{"formula": "hydrogenated amorphous silicon carbide (a-SiC:H, 42 at.% H, Si40C44H60 cell)", "case": "reaction Si-H + HCl → Si-Cl + H2 of one molecule with one Si-H bond, for a single 1.48 Å bond judged typical, the attacked silicon binding hydrogen at 1.48 Å and three carbon atoms at 1.92, 1.93 and 2.03 Å, the leaving hydrogen binding 1 Si", "xc": "rev-vdW-DF2 on r2SCAN+rVV10 geometries", "remark": "not checked against measurements; the glass is a bond-switching model", "energy of the pre-reaction complex relative to the gas-phase molecule and the bare glass [eV]": 0.33}
{"formula": "a-SiO2", "case": "reaction Si-O + H2S → Si-SH + H-O of one molecule with one Si-O bond, one bond selected for low E_TS, r = 1.64 Å, CN(attacked Si) = 4 O, CN(leaving O) = 2 Si, θ(Si–O–Si) = 128°", "xc": "PBE0-D3(BJ) on r2SCAN+rVV10 geometries", "remark": "not checked against measurements; a learned potential made the glass", "energy of the pre-reaction complex relative to the gas-phase molecule and the bare glass [eV]": -0.41}
{"formula": "a-SiOCN (11 at.% H, Si40O40N18C10H14 supercell)", "case": "reaction Si-N + HF → Si-F + H-N of one molecule with one Si-N bond, one bond picked for low TS energy, r = 1.73 Å, attacked Si coordination: 3 O + 1 N, leaving N coordination: 1 H + 2 Si (116°, 116° to the bond)", "xc": "r2SCAN on r2SCAN+rVV10 geometries", "remark": "not checked against measurements; the glass is a bond-switching model", "energy of the pre-reaction complex relative to the gas-phase molecule and the bare glass [eV]": -0.70}
{"formula": "amorphous phosphosilicate with a 1:8 phosphorus-to-silicon atom ratio (represented by Si32P4O74)", "case": "reaction Si-O + HBr → Si-Br + H-O of one molecule with one Si-O bond, single typical site: bond length 1.61 Å, Si under attack with 4 O neighbors, departing O with 2 Si neighbors and a bond angle of 158°", "xc": "r2SCAN on r2SCAN+rVV10 geometries", "remark": "not checked against measurements; the glass is a bond-switching model", "energy of the pre-reaction complex relative to the gas-phase molecule and the bare glass [eV]": 0.15}
{"formula": "a-HfSiO4", "case": "reaction Hf-O + H2O → Hf-OH + H-O of one molecule with one Hf-O bond, representative scissile bond of 2.07 Å, attacked Hf center 6-fold coordinated by O, departing O 3-fold by Hf, angled 98° and 138° from that bond", "xc": "r2SCAN+rVV10", "remark": "not checked against measurements; a learned potential made the glass; other bonds change too; the search is unsure in glasses with a metal", "energy of the pre-reaction complex relative to the gas-phase molecule and the bare glass [eV]": -1.27}
{"formula": "a-Si:H with C_H = 10 at.% (simulation cell: H12Si108)", "case": "reaction Si-H + HF → Si-F + H2 of one molecule with one Si-H bond, at one 1.5 Å bond picked for a low product, with the attacked Si bonded to 1 H and 3 Si, and the leaving H to 1 Si", "xc": "PBE0-D3(BJ) on r2SCAN+rVV10 geometries", "remark": "not checked against measurements; a learned potential made the glass; some cells of the glass have a lower form", "energy of the pre-reaction complex relative to the gas-phase molecule and the bare glass [eV]": -0.29}
{"formula": "borophosphosilicate glass with three B and two P to 14 Si (modelled as Si28B6P4O75)", "case": "reaction P-O + NH3 → P-NH2 + H-O of one molecule with one P-O bond, at one 1.58 Å bond picked as typical, with the attacked P bonded to 4 O, and the leaving O to 1 B and 1 P at an angle of 140° to the bond", "xc": "r2SCAN+rVV10", "remark": "not checked against measurements; the glass is a bond-switching model; other bonds change too", "energy of the pre-reaction complex relative to the gas-phase molecule and the bare glass [eV]": -0.79}
{"formula": "low-k organosilicate glass (SiCOH) with a 2:3 CH3:Si ratio (Si27C18O45H54 supercell)", "case": "reaction Si-O + H2O → Si-OH + H-O of one molecule with one Si-O bond, attack at the Si of one SiO3C1 unit, 1.62 Å bond taken as typical, leaving O shared by 2 Si with a bridging angle of 150°", "xc": "PBE0-D3(BJ) on r2SCAN+rVV10 geometries", "remark": "not checked against measurements; the glass is a bond-switching model", "energy of the pre-reaction complex relative to the gas-phase molecule and the bare glass [eV]": -0.23}
{"formula": "amorphous La2Si2O7", "case": "reaction La-O + H2O → La-OH + H-O of one molecule with one La-O bond, at one 2.64 Å bond picked as typical, with the attacked La bonded to 8 O, and the leaving O to 1 Si and 3 La at angles of 94°, 98° and 113° to the bond", "xc": "r2SCAN on r2SCAN+rVV10 geometries", "remark": "not checked against measurements; a learned potential made the glass; other bonds change too; the search is unsure in glasses with a metal", "energy of the pre-reaction complex relative to the gas-phase molecule and the bare glass [eV]": -0.69}
{"formula": "a-Hf2Si2O5N2", "case": "reaction Si-O + HF → Si-F + H-O of one molecule with one Si-O bond, at one 1.64 Å bond picked for a low transition state and for a low product, with the attacked Si bonded to 3 O and 1 N, and the leaving O to 1 Si and 2 Hf at angles of 90° and 138° to the bond", "xc": "PBE0-D3(BJ) on r2SCAN+rVV10 geometries", "remark": "not checked against measurements; a learned potential made the glass; the search is unsure in glasses with a metal", "energy of the pre-reaction complex relative to the gas-phase molecule and the bare glass [eV]": -0.48}
{"formula": "amorphous Al2SiO5", "case": "reaction Al-O + H2O → Al-OH + H-O of one molecule with one Al-O bond, at one 1.92 Å bond picked for a low transition state, with the attacked Al bonded to 5 O, and the leaving O to 3 Al at angles of 124° and 127° to the bond", "xc": "rev-vdW-DF2 on r2SCAN+rVV10 geometries", "remark": "not checked against measurements; a learned potential made the glass; the search is unsure in glasses with a metal", "energy of the pre-reaction complex relative to the gas-phase molecule and the bare glass [eV]": -1.60}
{"formula": "organosilicate glass (SiCOH) with one methyl group to three Si (modelled as Si30C10O55H30)", "case": "reaction Si-O + HF → Si-F + H-O of one molecule with one Si-O bond, at one 1.62 Å bond picked as typical, with the attacked Si bonded to 4 O, and the leaving O to 2 Si at an angle of 132° to the bond", "xc": "r2SCAN on r2SCAN+rVV10 geometries", "remark": "not checked against measurements; the glass is a bond-switching model", "energy of the pre-reaction complex relative to the gas-phase molecule and the bare glass [eV]": -0.35}
{"formula": "organosilicate glass (SiCOH) with one methyl group to each Si (modelled as Si22C22O33H66)", "case": "reaction Si-CH3 + HF → Si-F + CH4 of one molecule with one Si-CH3 bond, at one 1.85 Å bond picked for a low product, with the attacked Si bonded to 3 O and 1 C, and the leaving C to 3 H and 1 Si at angles of 110°, 110° and 113° to the bond", "xc": "r2SCAN+rVV10", "remark": "not checked against measurements; the glass is a bond-switching model", "energy of the pre-reaction complex relative to the gas-phase molecule and the bare glass [eV]": -0.37}
{"formula": "a-SiBCN (8 at.% H, Si28B24N54C8H10 supercell)", "case": "reaction Si-C + NH3 → Si-NH2 + H-C of one molecule with one Si-C bond, one representative site, d(Si–C) = 1.82 Å, attacked Si bound to 3 N + 1 C, leaving C to 2 B + 2 Si, ∠Si–C–X = 104°, 111°, 119°", "xc": "r2SCAN+rVV10", "remark": "not checked against measurements; the glass is a bond-switching model; other bonds change too; this glass's gap and easiest reactions may be those of defects", "energy of the pre-reaction complex relative to the gas-phase molecule and the bare glass [eV]": 8.32}
{"formula": "a-As2Se3", "case": "reaction As-As + H2O → As-OH + H-As of one molecule with one As-As bond, at one 2.52 Å bond picked for a low transition state, with the attacked As bonded to 2 Se and 1 As, and the leaving As to 2 Se and 1 As at angles of 86° and 96° to the bond", "xc": "r2SCAN+rVV10", "remark": "not checked against measurements; a learned potential made the glass; includes a lasting rearrangement of the glass", "energy of the pre-reaction complex relative to the gas-phase molecule and the bare glass [eV]": 0.48}
{"formula": "amorphous SiN:H network in which H makes up 20% of the atoms (Si44N62H26 cell)", "case": "reaction Si-N + H2O → Si-OH + H-N of one molecule with one Si-N bond, representative scissile bond of 1.76 Å, attacked Si center 4-fold coordinated by N, departing N 3-fold by Si, angled 120° and 122° from that bond", "xc": "rev-vdW-DF2 on r2SCAN+rVV10 geometries", "remark": "not checked against measurements; the glass is a bond-switching model", "energy of the pre-reaction complex relative to the gas-phase molecule and the bare glass [eV]": -0.20}
{"formula": "amorphous SiCN:H with a hydrogen content of 39 at.% (simulation cell Si36N22C28H54)", "case": "reaction Si-C + CH3OH → Si-OCH3 + H-C of one molecule with one Si-C bond, 1.96 Å bond selected for a low-energy activated complex, first shell of 1 N and 3 C for the attacked Si, 1 H and 3 Si for the leaving C, Si–C–neighbor angles 102°, 111°, 121°", "xc": "r2SCAN+rVV10", "remark": "not checked against measurements; the glass is a bond-switching model", "energy of the pre-reaction complex relative to the gas-phase molecule and the bare glass [eV]": -0.29}
{"formula": "amorphous SiOₓ with x = 1.5 (modelled as Si44O66)", "case": "reaction Si-O + H2O → Si-OH + H-O of one molecule with one Si-O bond, at one 1.63 Å bond picked as typical, with the attacked Si bonded to 4 O, and the leaving O to 2 Si at an angle of 156° to the bond", "xc": "PBE0-D3(BJ) on r2SCAN+rVV10 geometries", "remark": "not checked against measurements; the glass is a bond-switching model", "energy of the pre-reaction complex relative to the gas-phase molecule and the bare glass [eV]": -0.36}
{"formula": "a-MgSiO3", "case": "reaction Si-O + H2O → Si-OH + H-O of one molecule with one Si-O bond, at one 1.6 Å bond of the attacked SiO4 unit, selected for low transition-state energy, the leaving O bound to 1 Si and 3 Mg at 116°, 118° and 139° from the bond", "xc": "r2SCAN+rVV10", "remark": "not checked against measurements; a learned potential made the glass; other bonds change too; the search is unsure in glasses with a metal; counted from a lower form of the glass", "energy of the pre-reaction complex relative to the gas-phase molecule and the bare glass [eV]": -1.22}
{"formula": "a-HfO2", "case": "reaction Hf-O + H2O → Hf-OH + H-O of one molecule with one Hf-O bond, for one 2.21 Å Hf–O linkage taken as typical, its attacked Hf having 6 bonds to O and its outgoing O bridging 4 Hf at 92°, 97° and 121° to the linkage", "xc": "r2SCAN+rVV10", "remark": "not checked against measurements; a learned potential made the glass; other bonds change too; the search is unsure in glasses with a metal", "energy of the pre-reaction complex relative to the gas-phase molecule and the bare glass [eV]": 0.85}
{"formula": "a-SiO2 with OH:Si = 1:6 (Si36O75H6 cell)", "case": "reaction Si-OH + NH3 → Si-NH2 + H2O of one molecule with one Si-OH bond, scission of one typical 1.61 Å bond, first shell of attacked Si: 4 O, of departing O: 1 H + 1 Si, O-centered angle involving this bond 123°", "xc": "rev-vdW-DF2 on r2SCAN+rVV10 geometries", "remark": "not checked against measurements; the glass is a bond-switching model", "energy of the pre-reaction complex relative to the gas-phase molecule and the bare glass [eV]": -0.45}
{"formula": "amorphous SiCN:H with a hydrogen content of 21 at.% (simulation cell Si46N32C26H28)", "case": "reaction Si-C + NH3 → Si-NH2 + H-C of one molecule with one Si-C bond, at one 1.92 Å bond picked for a low transition state, with the attacked Si bonded to 1 H, 1 N and 2 C, and the leaving C to 1 H and 3 Si at angles of 97°, 112° and 133° to the bond", "xc": "r2SCAN on r2SCAN+rVV10 geometries", "remark": "not checked against measurements; the glass is a bond-switching model; this glass's gap and easiest reactions may be those of defects", "energy of the pre-reaction complex relative to the gas-phase molecule and the bare glass [eV]": -0.19}
{"formula": "amorphous AlN", "case": "reaction Al-N + H2O → Al-OH + H-N of one molecule with one Al-N bond, at one 2.04 Å bond picked for a low transition state, with the attacked Al bonded to 4 N, and the leaving N to 4 Al at angles of 87°, 114° and 116° to the bond", "xc": "rev-vdW-DF2 on r2SCAN+rVV10 geometries", "remark": "not checked against measurements; a learned potential made the glass; the search is unsure in glasses with a metal", "energy of the pre-reaction complex relative to the gas-phase molecule and the bare glass [eV]": 0.18}
{"formula": "amorphous Si4O5N2", "case": "reaction Si-N + HF → Si-F + H-N of one molecule with one Si-N bond, at one 1.73 Å bond picked as typical, with the attacked Si bonded to 2 O and 2 N, and the leaving N to 3 Si at angles of 107° and 129° to the bond", "xc": "r2SCAN on r2SCAN+rVV10 geometries", "remark": "not checked against measurements; a learned potential made the glass", "energy of the pre-reaction complex relative to the gas-phase molecule and the bare glass [eV]": -0.31}
{"formula": "silicon-rich hydrogenated amorphous silicon nitride (SiN:H) with 13% H (modelled as Si52N56H16)", "case": "reaction Si-N + H2O → Si-OH + H-N of one molecule with one Si-N bond, at one 1.81 Å bond picked for a low product, with the attacked Si bonded to 1 H, 2 N and 1 Si, and the leaving N to 3 Si at angles of 107° and 133° to the bond", "xc": "rev-vdW-DF2 on r2SCAN+rVV10 geometries", "remark": "not checked against measurements; the glass is a bond-switching model; includes a lasting rearrangement of the glass", "energy of the pre-reaction complex relative to the gas-phase molecule and the bare glass [eV]": -0.34}
{"formula": "amorphous Si3N4", "case": "reaction Si-N + H2S → Si-SH + H-N of one molecule with one Si-N bond, at one 1.74 Å bond picked as typical, with the attacked Si bonded to 4 N, and the leaving N to 3 Si at angles of 109° and 130° to the bond", "xc": "r2SCAN on r2SCAN+rVV10 geometries", "remark": "not checked against measurements; a learned potential made the glass; other bonds change too", "energy of the pre-reaction complex relative to the gas-phase molecule and the bare glass [eV]": 4.08}
{"formula": "a-ZrSiO4", "case": "reaction Zr-O + H2O → Zr-OH + H-O of one molecule with one Zr-O bond, scission of one typical 1.99 Å bond, first shell of attacked Zr: 8 O, of departing O: 1 Si + 1 Zr, O-centered angle involving this bond 160°", "xc": "rev-vdW-DF2 on r2SCAN+rVV10 geometries", "remark": "not checked against measurements; a learned potential made the glass; other bonds change too; the search is unsure in glasses with a metal", "energy of the pre-reaction complex relative to the gas-phase molecule and the bare glass [eV]": -0.66}
{"formula": "amorphous Zr2Al2O7", "case": "reaction Al-O + H2O → Al-OH + H-O of one molecule with one Al-O bond, at one 1.81 Å bond picked as typical, with the attacked Al bonded to 5 O, and the leaving O to 1 Al and 2 Zr at angles of 112° and 133° to the bond", "xc": "PBE0-D3(BJ) on r2SCAN+rVV10 geometries", "remark": "not checked against measurements; a learned potential made the glass; other bonds change too; the search is unsure in glasses with a metal", "energy of the pre-reaction complex relative to the gas-phase molecule and the bare glass [eV]": 0.72}
{"formula": "a-GeS2", "case": "reaction Ge-S + H2O → Ge-OH + H-S of one molecule with one Ge-S bond, one bond selected for low E_TS, r = 2.15 Å, CN(attacked Ge) = 3 S, CN(leaving S) = 2 Ge, θ(Ge–S–Ge) = 105°", "xc": "r2SCAN+rVV10", "remark": "not checked against measurements; a learned potential made the glass", "energy of the pre-reaction complex relative to the gas-phase molecule and the bare glass [eV]": -1.44}
{"formula": "FSG dielectric (SiOF) with [F] = 7 at.% (Si36F8O68)", "case": "reaction Si-O + HF → Si-F + H-O of one molecule with one Si-O bond, attack on Si bonded to 4 O, cleaving one 1.63 Å bond to O that bridges 2 Si at 123°, site chosen for low product energy", "xc": "rev-vdW-DF2 on r2SCAN+rVV10 geometries", "remark": "not checked against measurements; the glass is a bond-switching model", "energy of the pre-reaction complex relative to the gas-phase molecule and the bare glass [eV]": -0.32}
{"formula": "organosilicate glass (SiCOH) with CH2 as a quarter of its bridges (modelled as Si32C16O48H32)", "case": "reaction Si-C + HCl → Si-Cl + H-C of one molecule with one Si-C bond, at one 1.84 Å bond picked as typical, with the attacked Si bonded to 3 O and 1 C, and the leaving C to 2 H and 2 Si at angles of 105°, 106° and 132° to the bond", "xc": "rev-vdW-DF2 on r2SCAN+rVV10 geometries", "remark": "not checked against measurements; the glass is a bond-switching model", "energy of the pre-reaction complex relative to the gas-phase molecule and the bare glass [eV]": -0.35}
{"formula": "a-Si2N2O", "case": "reaction Si-N + HBr → Si-Br + H-N of one molecule with one Si-N bond, one 1.73 Å bond picked for low TS energy and forming Si–N–Si angles of 93° and 156°, with 1 O and 3 N on the attacked Si and 3 Si on the leaving N", "xc": "r2SCAN on r2SCAN+rVV10 geometries", "remark": "not checked against measurements; a learned potential made the glass", "energy of the pre-reaction complex relative to the gas-phase molecule and the bare glass [eV]": 1.05}